First-principles data

Compound, Space group, Method, Result
Ba5Mg18Si13, #189, DFT-r2SCAN, "plasma energy ħω_p 1.27 eV; root mean square (RMS) electron velocity on the Fermi surface 3.55 ×10⁵ m/s; bulk resistivity × electron mean free path 115 ×10⁻¹⁶ Ω m²; ħω_p,min 0.53 eV; Drude plasma energy (maximum over directions) 2.06 eV; ρλ product along the best axis 44.7 ×10⁻¹⁶ Ω m²"
HfNbMo4, F-43m, DFT-r2SCAN, plasma energy ħω_p 4.68 eV; root mean square (RMS) electron velocity on the Fermi surface 5.17 ×10⁵ m/s; bulk resistivity × electron mean free path 12.3 ×10⁻¹⁶ Ω m²
FeNiPd, #107, DFT-r2SCAN, "plasma energy ħω_p 6.50 eV; root mean square (RMS) electron velocity on the Fermi surface 5.65 ×10⁵ m/s; bulk resistivity × electron mean free path 7.82 ×10⁻¹⁶ Ω m²; ħω_p,min 5.72 eV; Drude plasma energy (maximum over directions) 6.85 eV; ρλ product along the best axis 6.31 ×10⁻¹⁶ Ω m²"
Hf2GeAs, P4/mmm, DFT-r2SCAN, "plasma energy ħω_p 5.12 eV; root mean square (RMS) electron velocity on the Fermi surface 7.45 ×10⁵ m/s; bulk resistivity × electron mean free path 14.4 ×10⁻¹⁶ Ω m²; ħω_p,min 5.00 eV; Drude plasma energy (maximum over directions) 5.36 eV; ρλ product along the best axis 13.5 ×10⁻¹⁶ Ω m²"
ReV6W, #123, DFT-r2SCAN, "plasma energy ħω_p 6.13 eV; root mean square (RMS) electron velocity on the Fermi surface 4.22 ×10⁵ m/s; bulk resistivity × electron mean free path 5.94 ×10⁻¹⁶ Ω m²; ħω_p,min 5.33 eV; Drude plasma energy (maximum over directions) 6.50 eV; ρλ product along the best axis 5.20 ×10⁻¹⁶ Ω m²"
IrS8Ti3, #166, r2SCAN+rVV10, "plasma energy ħω_p 2.50 eV; root mean square (RMS) electron velocity on the Fermi surface 3.13 ×10⁵ m/s; bulk resistivity × electron mean free path 25.7 ×10⁻¹⁶ Ω m²; ħω_p,min 0.34 eV; Drude plasma energy (maximum over directions) 3.06 eV; ρλ product along the best axis 17.3 ×10⁻¹⁶ Ω m²"
BaCa6Mg6, Immm, DFT-r2SCAN, "plasma energy ħω_p 3.44 eV; root mean square (RMS) electron velocity on the Fermi surface 4.08 ×10⁵ m/s; bulk resistivity × electron mean free path 18.6 ×10⁻¹⁶ Ω m²; ħω_p,min 3.22 eV; Drude plasma energy (maximum over directions) 3.78 eV; ρλ product along the best axis 15.4 ×10⁻¹⁶ Ω m²"
ScSnSe3, Cmc21, r2SCAN+rVV10, "plasma energy ħω_p 2.49 eV; root mean square (RMS) electron velocity on the Fermi surface 5.84 ×10⁵ m/s; bulk resistivity × electron mean free path 46.9 ×10⁻¹⁶ Ω m²; ħω_p,min 0.45 eV; Drude plasma energy (maximum over directions) 3.52 eV; ρλ product along the best axis 24.6 ×10⁻¹⁶ Ω m²"